DFT results

- La₈RuAg₂C (P1̄): r2SCAN plasma frequency 1.77 eV, rms Fermi velocity 2.04 ×10⁵ m/s, resistivity times mean free path 34.5 ×10⁻¹⁶ Ω m², lowest plasma frequency 1.61 eV, highest plasma frequency 1.92 eV, resistivity times mean free path along best axis 30.1 ×10⁻¹⁶ Ω m²
- Sc₃CoNi₂ (P4/mmm): r2SCAN electrons per atom (filled shells, Sc 3d) 2.0, band centre from the Fermi level (filled shells, Sc 3d) -2.10 eV, electrons per atom (filled shells, Co 3d) 7.9, band centre from the Fermi level (filled shells, Co 3d) -1.99 eV, electrons per atom (filled shells, Ni 3d) 8.9, band centre from the Fermi level (filled shells, Ni 3d) -2.17 eV
- Sc₄Zr₅ (I4/mmm): r2SCAN mean Bader charge (Sc) 1.03 e, mean Bader charge (Zr) -0.81 e
- C₉H₁₀NO₉Tb (P1̄): r2SCAN+rVV10 elastic constant (C44) 18.8 GPa, elastic constant (C55) 11.2 GPa, elastic constant (C66) 18.7 GPa, elastic constant (C14) -2.5 GPa, elastic constant (C15) 4.1 GPa, elastic constant (C16) -3.3 GPa
- Sr₃P₃O₁₀Cl (Pnma): r2SCAN electrons per atom (filled shells, P 3p) 1.1, band centre from the valence band top (filled shells, P 3p) -5.29 eV, electrons per atom (filled shells, O 2p) 5.1, band centre from the valence band top (filled shells, O 2p) -2.76 eV, electrons per atom (filled shells, Cl 3p) 5.8, band centre from the valence band top (filled shells, Cl 3p) -0.65 eV
- TaTl₃Po₄ (I4̄3m): HSE06 calculated band gap 1.55 eV
- La₄N₃F (Cmmm): r2SCAN bulk modulus 117 GPa
- YPd₂Sn (P2₁/m): r2SCAN states at the Fermi level per eV per atom of its element (Y 4d) 0.52, states at the Fermi level per eV per atom of its element (Pd 4d) 0.23, states at the Fermi level per eV per atom of its element (Sn 5s) 0.033, states at the Fermi level per eV per atom of its element (Sn 5p) 0.47
- VRhZn (P4/nmm): r2SCAN colour CIELAB (L*) 82, colour CIELAB (a*) 1, colour CIELAB (b*) 1, colour CIELAB (C*) 1
- BaMgZn₂Ga₂ (P3̄m1): r2SCAN interband ε2 (3 eV) 13, interband ε2 (5 eV) 4.8
- BaNi₃Sn₂ (P6₃/mmc): r2SCAN colour CIELAB (L*) 71, colour CIELAB (a*) 1, colour CIELAB (b*) 6, colour CIELAB (C*) 6
- TiRh₂ (Cmmm): r2SCAN states at the Fermi level per eV per atom of its element (Ti 3d) 0.55, states at the Fermi level per eV per atom of its element (Rh 4d) 0.57